Calculated properties

* PrCuO3 (Pnma): r2SCAN+U mean atomic volume 12.5 A^3/atom
* triclinic CaC$_{2}$As$_{2}$ (P$\bar{1}$, #2): r2SCAN mean atomic volume 18.2 A^3/atom
* monoclinic Hf$_{2}$CoLaN$_{4}$ (P2/c, #13), NSP calculation: r2SCAN mean atomic volume 12.6 A^3/atom
* GeBN2Cl (P3): r2SCAN+rVV10 mean atomic volume 15.6 A^3/atom
* cubic Al$_{2}$Sc$_{3}$B$_{3}$O$_{12}$ (Ia$\bar{3}$d, #230): r2SCAN mean atomic volume 8.4 A^3/atom
* tetragonal NbN$_{2}$ (I4/mmm, #139): r2SCAN mean atomic volume 11.7 A^3/atom
* Li4SnTe4 (Aea2): HSE06 mean atomic volume 30.2 A^3/atom
* triclinic Cu$_{2}$Ge$_{2}$MoTe$_{5}$ (P$\bar{1}$, #2): r2SCAN+rVV10 mean atomic volume 25.2 A^3/atom
* PtTiF4 (P-1): r2SCAN+U mean atomic volume 13.0 A^3/atom
* orthorhombic Ga$_{2}$Mg$_{2}$PN$_{5}$ (Cmc2$_{1}$, #36): r2SCAN+rVV10 mean atomic volume 11.1 A^3/atom
* HfMo2Mn (P3m1): r2SCAN mean atomic volume 16.9 A^3/atom
* orthorhombic MnNb$_{2}$ (Cmmm, #65): r2SCAN mean atomic volume 16.6 A^3/atom